First-principles data

When Ba₄MnPa₃O₁₂ (barium manganese protactinium oxide) (Im3̄m, cubic) is calculated with r²SCAN, the imaginary part of the interband dielectric function at 3 eV is 0.33 and the imaginary part of the interband dielectric function at 5 eV is 1.2.
When intermetallic HfNb₂Pd₅Pt₄ (I4/mmm, tetragonal) is calculated with r²SCAN, the E_f is -0.72 eV per atom.
We ran r²SCAN on SrCa2 (P-3m1) and found that its magnetisation μ0M is 0.042 T and its electron spin polarisation at εF is -8 %.
When intermetallic PdAg₃ (Pm3̄m, cubic) is calculated with r²SCAN, the ħω_p is 7.48 eV, the root mean square (RMS) electron velocity on the Fermi surface is 10.8 ×10⁵ m/s and the resistivity–mean free path product (ρλ) is 10.1 ×10⁻¹⁶ Ω m².
When intermetallic K₂Mg₅In₃ (I4/mmm, tetragonal) is calculated with r²SCAN, the 3p-projected electron count per K site in the occupied bands is 6.0, the centroid of the occupied K 3p PDOS (EF = 0) is -15.25 eV, the 5s-projected electron count per In site in the occupied bands is 1.7, the centroid of the occupied In 5s PDOS (EF = 0) is -5.35 eV, the 5p-projected electron count per In site in the occupied bands is 3.3 and the centroid of the occupied In 5p PDOS (EF = 0) is -1.69 eV.
When Sr3AuAl3Si2 (P-62m) is calculated with r²SCAN, the average partial charge on strontium by Bader partitioning is 1.30 e, the average partial charge on gold by Bader partitioning is -2.35 e, the average partial charge on aluminum by Bader partitioning is 0.74 e and the average partial charge on silicon by Bader partitioning is -1.88 e.
We ran HSE06 on Mn(CO3)2 (P21/c) and found that its computed band gap Eg is 2.95 eV.
When RbH₃P₂O₆ (P1̄, triclinic) is calculated with r2SCAN shifted to the HSE06 gap, the absorption threshold for vertical transitions at α = 1 μm⁻¹ is 7.44 eV, the computed absorption threshold measured from the band-gap energy is 0.10 eV, the absorption threshold for vertical transitions at α = 10 μm⁻¹ is 7.80 eV, the direct-transition absorption coefficient α(589 nm) is 0.00 per μm and the ideal solar conversion efficiency of a 0.5 micron thick PV cell without phonon-assisted absorption is 0.0 %.